[r2SCAN meta-GGA] La2Y2Au3 in I2_13: number of electrons in occupied 5d states per La atom = 2.4, occupied La 5d band center relative to the Fermi level = -2.07 eV, number of electrons in occupied 4f states per La atom = 0.2, occupied La 4f band center relative to the Fermi level = -1.96 eV, number of electrons in occupied 4d states per Y atom = 1.9, occupied Y 4d band center relative to the Fermi level = -2.04 eV
[r2SCAN meta-GGA] NbMoCo6 in P-6m2: V/N = 11.5 Å³ per atom
[HSE06 hybrid DFT] GeSb2Te4 in R3m: calculated energy gap = 0.40 eV
[r2SCAN meta-GGA] Sr2PdPt3As4 in P-4m2: mean Sr Bader volume = 17.8 Å³, mean Pd Bader volume = 19.5 Å³, mean Pt Bader volume = 22.9 Å³, mean As Bader volume = 19.0 Å³